Computed values

transition-state theory on r2SCAN+rVV10 run on pristine W(110), reaction WCl5 → WCl4* + Cl* at a full inhibitor layer of bis(dimethylamino)dimethylsilane (bound by SiMe2(NMe2)2 → SiC4H12N* + C2H6N*; 1.3 per nm²), less one molecule per cell,, 1.48 nm² periodic slab, gas held at 10 Pa (remark: not checked against measurements; from a constrained structure, not a true saddle; other bonds change too; with estimated vibrations) finished: base-10 logarithm of the reverse rate coefficient in s⁻¹ at 400 °C = 5.0
RPBE + defect scattering theory run on HfSi2 (space group Cmcm), Cl_Si center, Si (4c), 1NN: Si, 2.39 Å (remark: not checked against measurements) finished: direction-averaged residual resistivity per atomic percent in the dilute limit = 31.8 μΩ cm per at.%